DFT results

We ran r2SCAN+D3(BJ) on hexagonal NbS2 in No. 194 and found that its density is 4.549 g/cm³, its mean distance to the nearest neighbour is 2.472 Å, its lattice constant a is 3.351 Å, its lattice constant c is 23.57 Å and its mean distance from Nb to its 6 nearest neighbours is 2.472 Å. As measured, NbS2 (rhombohedral, R3m) has a density of 4.4 g/cm³ (298 K).

When tetragonal BaSrGa6Al2 in No. 99 (1/1 SL) is calculated with r2SCAN meta-GGA, the density is 5.253 g/cm³, the mean distance to the nearest neighbour is 2.785 Å, the lattice constant a is 4.544 Å, the lattice constant c is 10.67 Å, the mean distance from Ba to its 16 nearest neighbours is 3.502 Å and the mean distance from Sr to its 16 nearest neighbours is 3.469 Å.

We ran GGA-PBEsol on Co2NiCuAl2In2 in Pmm2 (1 + 1 superlattice) and found that its density is 8.053 g/cm³, its mean distance to the nearest neighbour is 2.573 Å, its lattice constant a is 3.018 Å, its lattice constant b is 4.220 Å, its lattice constant c is 8.480 Å and its mean distance from Al to its 8 nearest neighbours is 2.598 Å.

We ran r2SCAN meta-GGA on monoclinic Ca2MoWO8 in No. 13 (2/2 SL) and found that its density is 5.172 g/cm³, its mean distance to the nearest neighbour is 1.898 Å, its lattice constant a is 5.249 Å, its lattice constant b is 11.38 Å, its lattice constant c is 5.247 Å and its β of the conventional cell is 90.04 °.

When monoclinic SiGeS2Se2 in No. 12 (2/2 SL) is calculated with r2SCAN+D3(BJ), the density is 3.329 g/cm³, the mean distance to the nearest neighbour is 2.229 Å, the lattice constant a is 11.10 Å, the lattice constant b is 5.832 Å, the lattice constant c is 19.97 Å and the β of the conventional cell is 94.91 °.